Calculated properties

According to r²SCAN shifted to the HSE06 gap, RbK2NaH4 (Cmcm) has an a-axis refractive index at 589 nm of 1.62, an index of refraction along b at a wavelength of 589 nm of 1.63 and a refractive index along the c axis at 589 nm of 1.63. According to r²SCAN shifted to the HSE06 gap, monoclinic LiN3 (lithium azide) (C2/m) has an index of refraction along b at a wavelength of 589 nm of 1.48, a n (λ = 589 nm, E at 16° to a) of 1.50 and a principal index of refraction at λ = 589 nm with vibration direction 31° from c of 2.62. At the r²SCAN+U shifted to the HSE06 gap level, monoclinic Fe2P2O7 (iron(II) pyrophosphate) (C2/m) shows a principal index of refraction at λ = 589 nm with vibration direction 11° from c of 1.49, a n (λ = 589 nm, E at 23° to a) of 1.52 and an index of refraction at 589 nm along a principal axis tilted 5° from b of 1.53. According to r²SCAN shifted to the HSE06 gap + spin-orbit coupling, monoclinic HgSr2O2At2 (C2/m) has a n (λ = 589 nm, E at 48° to a) of 2.30, an index of refraction along b at a wavelength of 589 nm of 2.32 and a principal index of refraction at λ = 589 nm with vibration direction 15° from c of 2.43. According to r²SCAN+rVV10 shifted to the HSE06 gap, rhombohedral RaCs6Br8 (R-3) has a n_o(589 nm) of 1.69 and a refractive index along the c axis at 589 nm of 1.68. At the r²SCAN shifted to the HSE06 gap level, PrCuO2 (R-3m) shows a n_o(589 nm) of 2.18 and a refractive index along the c axis at 589 nm of 2.02. At the r²SCAN+rVV10 shifted to the HSE06 gap level, C16H18ClNO (P-1) shows an index of refraction at 589 nm along a principal axis tilted 28° from b of 1.60, a n (λ = 589 nm, E at 40° to a) of 1.86 and a principal index of refraction at λ = 589 nm with vibration direction 47° from c of 1.92. At the r²SCAN+rVV10 shifted to the HSE06 gap level, rhombohedral Al2NiS4 (R-3m) shows a n_o(589 nm) of 2.60 and a refractive index along the c axis at 589 nm of 2.52. According to r²SCAN+rVV10 shifted to the HSE06 gap, tetragonal Sr4SiP4 (P42/nmc) has a n_o(589 nm) of 3.46 and a refractive index along the c axis at 589 nm of 3.25. At the r²SCAN shifted to the HSE06 gap level, Cs2RhAgH6 (P-3m1) shows a n_o(589 nm) of 1.91 and a refractive index along the c axis at 589 nm of 2.19. According to r²SCAN+U+rVV10 shifted to the HSE06 gap, orthorhombic VK2Br4 (Cmmm) has an a-axis refractive index at 589 nm of 1.66, an index of refraction along b at a wavelength of 589 nm of 1.67 and a refractive index along the c axis at 589 nm of 1.69. At the r²SCAN+rVV10 shifted to the HSE06 gap level, AgIn3As2S2 (P-4m2) shows a n_o(589 nm) of 3.06 and a refractive index along the c axis at 589 nm of 3.07. At the r²SCAN+rVV10 shifted to the HSE06 gap level, orthorhombic PaAuKTe3 (Cmcm) shows an a-axis refractive index at 589 nm of 3.11, an index of refraction along b at a wavelength of 589 nm of 2.85 and a refractive index along the c axis at 589 nm of 3.06. At the r²SCAN shifted to the HSE06 gap level, 2H-Ge0.5Si0.5 shows a n_o(589 nm) of 3.93 and a refractive index along the c axis at 589 nm of 4.15. At the r²SCAN+rVV10 shifted to the HSE06 gap level, trigonal Ca3TeS2 (P-3m1) shows a n_o(589 nm) of 2.42 and a refractive index along the c axis at 589 nm of 2.40. At the r²SCAN shifted to the HSE06 gap level, orthorhombic SnScAuS3 (Cmcm) shows an a-axis refractive index at 589 nm of 4.39, an index of refraction along b at a wavelength of 589 nm of 5.39 and a refractive index along the c axis at 589 nm of 3.89. At the r²SCAN+U+rVV10 shifted to the HSE06 gap level, rhombohedral MnMgI4 (R-3m) shows a n_o(589 nm) of 2.18 and a refractive index along the c axis at 589 nm of 2.13. At the r²SCAN shifted to the HSE06 gap level, orthorhombic Au2S (aurous sulfide) (Cmcm) shows an a-axis refractive index at 589 nm of 3.61, an index of refraction along b at a wavelength of 589 nm of 3.71 and a refractive index along the c axis at 589 nm of 3.49. According to r²SCAN shifted to the HSE06 gap, triclinic CuYb2Ge4O12 (P-1) has an index of refraction at 589 nm along a principal axis tilted 34° from b of 1.69, a principal index of refraction at λ = 589 nm with vibration direction 50° from c of 1.75 and a principal index of refraction at λ = 589 nm with vibration direction 48° from c of 1.75. At the r²SCAN shifted to the HSE06 gap level, tetragonal RbSi (rubidium monosilicide) (I41/acd) shows a n_o(589 nm) of 3.51 and a refractive index along the c axis at 589 nm of 3.50. According to r²SCAN shifted to the HSE06 gap, Hf2Pd2GaBi (I-42d) has a n_o(589 nm) of 4.98 and a refractive index along the c axis at 589 nm of 5.40. At the r²SCAN+rVV10 shifted to the HSE06 gap level, triclinic C8H8CaO8 (P-1) shows a principal index of refraction at λ = 589 nm with vibration direction 49° from c of 1.50, an index of refraction at 589 nm along a principal axis tilted 26° from b of 1.96 and a principal index of refraction at λ = 589 nm with vibration direction 44° from c of 1.98. At the r²SCAN shifted to the HSE06 gap level, monoclinic Ir3Ba2SbO12 (C2) shows an index of refraction at 589 nm almost perpendicular to the ab-plane of 2.47, an index of refraction along b at a wavelength of 589 nm of 4.07 and a n (λ = 589 nm, E at 4° to a) of 3.60. At the r²SCAN+U+rVV10 shifted to the HSE06 gap level, orthorhombic VTl2Br4 (Pbam) shows an a-axis refractive index at 589 nm of 2.29, an index of refraction along b at a wavelength of 589 nm of 2.22 and a refractive index along the c axis at 589 nm of 2.23.